DFT results

PET-OMAD-S (machine-learned potential) run on RuPtGa2 (P4/mmm), neutral Ga-on-Ru antisite, 32-atom cell, from the pure elements finished: formation energy E_f = 1.91 eV
MS0 run on N1 Nb2 Zr1 (100) surface (P4/nmm), d_slab = 9.8 Å finished: calculated bandgap = 0.00 eV